Relaxed structures from a DFT study of one B atom on free-standing monolayer 1H-MoS2 with two S vacancies, one in each face and as close as they can be

They can include metastable forms, forms that only their symmetry keeps from distorting, and reference structures, such as a clean host or a free molecule. Many lattices were held, and may come from another functional. Learned potentials proposed many of the starting structures, and made any amorphous part.

A sheet (1 B, 27 Mo and 52 S atoms, net moment 1 μB), relaxed in r2SCAN+rVV10:
80
Lattice="14.2902 8.2505 0 -14.2902 8.2505 0 0 0 17" pbc="T T F"
S 1.544 2.629 6.711
S -4.743 2.737 6.699
S -1.542 2.692 6.715
S 0.018 5.441 6.717
S -6.344 5.499 6.683
S -3.156 5.468 6.706
S 3.175 5.46 6.696
S 6.376 5.497 6.698
S -4.751 8.249 6.691
S -1.574 8.228 6.699
S 1.594 8.233 6.691
S 4.77 8.237 6.691
S 7.979 8.248 6.705
S 11.194 8.24 6.716
S -11.216 8.258 6.668
S -7.96 8.255 6.679
S -9.532 10.991 6.69
S -6.334 11.002 6.691
S -3.142 11.018 6.696
S 0.004 11.007 6.689
S 3.161 11.012 6.679
S 6.355 10.993 6.683
S -4.702 13.764 6.716
S -1.505 13.846 6.71
S 1.53 13.83 6.666
S 4.753 13.755 6.668
Mo -7.949 6.418 8.231
Mo -4.755 6.41 8.247
Mo 4.769 6.397 8.25
Mo -12.827 9.002 8.239
Mo -9.563 9.16 8.239
Mo -6.355 9.161 8.241
Mo -3.157 9.17 8.25
Mo 0.011 9.163 8.248
Mo 3.178 9.171 8.242
Mo 6.362 9.161 8.246
Mo -7.931 11.907 8.249
Mo 1.575 11.949 8.237
Mo 4.756 11.922 8.231
Mo 7.94 11.915 8.245
Mo 3.149 14.681 8.223
Mo 0.079 14.851 8.237
Mo -1.516 0.879 8.251
Mo -3.179 3.628 8.27
Mo 0.026 3.581 8.275
Mo 3.166 3.616 8.254
Mo -1.573 6.388 8.261
Mo 1.6 6.394 8.256
Mo 7.972 6.416 8.26
Mo 9.561 9.187 8.27
Mo -4.738 11.917 8.255
Mo -1.549 11.948 8.253
Mo -3.087 14.685 8.274
S 1.572 2.598 9.802
S -6.361 5.506 9.796
S -3.173 5.49 9.811
S 0.025 5.46 9.809
S 3.181 5.462 9.81
S 6.367 5.491 9.808
S -11.213 8.235 9.801
S -7.964 8.247 9.793
S -1.574 8.24 9.808
S 1.6 8.245 9.805
S 4.765 8.244 9.799
S -4.759 8.251 9.799
S 7.951 8.25 9.81
S -9.527 10.979 9.803
S -6.341 10.991 9.804
S -3.141 11.014 9.81
S 0.018 11.009 9.802
S 3.165 11.021 9.792
S 6.34 11.003 9.796
S 9.508 11.009 9.827
S -4.716 13.748 9.808
S -1.464 13.837 9.802
S 1.549 13.84 9.8
S 4.746 13.758 9.784
S -1.588 2.727 9.965
S 11.134 8.261 9.972
B -1.596 0.921 10.334

A sheet (1 B, 27 Mo and 52 S atoms, net moment 1 μB), relaxed in r2SCAN+rVV10:
80
Lattice="14.2902 8.2505 0 -14.2902 8.2505 0 0 0 17" pbc="T T F"
S -0.024 5.498 6.85
S -11.192 8.2 6.838
S 4.758 8.219 6.846
S 7.962 8.242 6.837
S 11.209 8.26 6.835
S -0.001 11.024 6.848
S 3.169 10.997 6.839
S 6.359 10.984 6.838
S -3.154 11.051 6.85
S 4.78 13.728 6.839
S 1.58 13.799 6.839
S 4.708 2.726 6.872
S -4.752 2.767 6.851
S -1.601 2.768 6.88
S 3.143 5.417 6.873
S -6.348 5.51 6.85
S -3.19 5.508 6.866
S 6.344 5.488 6.857
S 9.577 5.528 6.862
S 1.582 8.237 6.852
S -7.968 8.256 6.856
S -4.77 8.276 6.854
S -1.599 8.268 6.853
S -6.362 11.018 6.857
S -1.472 13.884 6.874
S 1.457 2.561 6.995
Mo 3.118 3.587 8.43
Mo -6.353 3.666 8.405
Mo -3.194 3.688 8.436
Mo 6.328 3.658 8.418
Mo -7.942 6.411 8.406
Mo -4.771 6.44 8.417
Mo -1.599 6.435 8.423
Mo 1.566 6.394 8.416
Mo 4.745 6.387 8.413
Mo 7.955 6.419 8.404
Mo 11.183 6.471 8.416
Mo -9.57 9.147 8.419
Mo 6.36 9.148 8.394
Mo -6.367 9.179 8.409
Mo -3.178 9.206 8.409
Mo -0.003 9.182 8.405
Mo 3.177 9.16 8.399
Mo 9.553 9.178 8.392
Mo -4.752 11.942 8.409
Mo 1.587 11.926 8.405
Mo 4.771 11.897 8.397
Mo -1.555 11.975 8.406
Mo 3.202 14.626 8.417
Mo 0.184 14.83 8.419
Mo -1.583 1.03 8.461
Mo -0.083 3.743 8.479
Mo -12.745 8.802 8.498
B -0.033 1.75 9.666
S -1.458 13.873 9.947
S 3.148 5.45 9.968
S -6.356 5.504 9.967
S -3.197 5.532 9.986
S 6.354 5.499 9.965
S 9.566 5.529 9.958
S -0.019 5.562 10.015
S -11.132 8.152 10.044
S -7.957 8.249 9.965
S 4.764 8.235 9.956
S -4.771 8.285 9.967
S -1.598 8.285 9.968
S 1.589 8.253 9.957
S 7.959 8.251 9.952
S 11.158 8.294 9.969
S -9.557 10.974 9.976
S -6.353 11.015 9.965
S 0.001 11.022 9.961
S 3.174 10.996 9.959
S 6.353 10.977 9.956
S 9.506 10.995 9.969
S -3.153 11.052 9.965
S 4.791 13.71 9.97
S 1.596 13.785 9.995
S 1.486 2.604 10.164
S -1.613 2.786 10.165

A sheet (1 B, 27 Mo and 52 S atoms, net moment 1 μB), relaxed in r2SCAN+rVV10:
80
Lattice="14.2902 8.2505 0 -14.2902 8.2505 0 0 0 17" pbc="T T F"
S 1.561 2.725 6.938
S 4.756 2.748 6.947
S -4.764 2.753 6.937
S -1.567 2.755 6.919
S -6.363 5.505 6.936
S -3.182 5.508 6.929
S 0 5.484 6.947
S 3.177 5.496 6.936
S 6.363 5.502 6.941
S -1.592 8.245 6.928
S 1.591 8.24 6.93
S 4.771 8.245 6.934
S -7.953 8.253 6.94
S -4.773 8.254 6.933
S 7.949 8.251 6.937
S 11.165 8.256 6.948
S -6.35 11.007 6.939
S -3.182 10.999 6.928
S 0 10.992 6.924
S 3.185 10.99 6.925
S 6.35 11.002 6.934
S -1.588 13.772 6.924
S 1.61 13.757 6.912
S -9.545 5.513 6.951
S 9.552 5.517 6.955
S -11.177 8.252 6.953
Mo -1.595 0.987 8.517
Mo 1.577 0.952 8.531
Mo -0.009 3.645 8.509
Mo -6.356 3.671 8.493
Mo -3.176 3.679 8.489
Mo 3.165 3.669 8.5
Mo 6.353 3.67 8.499
Mo -7.947 6.423 8.501
Mo -4.771 6.42 8.492
Mo -1.594 6.417 8.492
Mo 1.591 6.413 8.495
Mo 4.768 6.414 8.496
Mo 7.949 6.425 8.503
Mo -9.542 9.161 8.501
Mo -6.359 9.171 8.497
Mo -3.179 9.168 8.489
Mo 0 9.159 8.484
Mo 3.179 9.162 8.489
Mo 6.357 9.167 8.494
Mo 9.536 9.168 8.494
Mo -4.756 11.92 8.498
Mo -1.59 11.912 8.48
Mo 1.596 11.904 8.478
Mo 4.759 11.915 8.494
Mo 0.023 14.593 8.485
Mo -3.141 14.682 8.516
Mo 3.143 14.669 8.513
B -0.057 16.413 9.339
S -4.764 2.757 10.046
S 1.587 8.249 10.049
S -1.589 8.251 10.048
S 0.002 10.992 10.036
S 3.174 10.992 10.05
S -1.601 2.748 10.088
S 1.581 2.731 10.082
S 4.759 2.751 10.052
S -6.356 5.503 10.055
S -3.183 5.508 10.052
S -0.004 5.499 10.052
S 3.178 5.503 10.057
S 6.357 5.503 10.058
S 4.767 8.25 10.051
S -11.16 8.267 10.07
S -7.946 8.256 10.06
S -4.767 8.253 10.05
S 7.947 8.259 10.059
S 11.153 8.282 10.071
S -6.348 11.004 10.057
S -3.168 11 10.052
S 6.35 11.001 10.053
S -1.546 13.748 10.071
S 1.561 13.734 10.077
S -4.746 13.757 10.058
S 4.752 13.75 10.056
